Simulation summary

With r²SCAN+rVV10, we obtain for SiC2F5 (P1) a net magnetic moment μ of 0.00 μ_B/atom.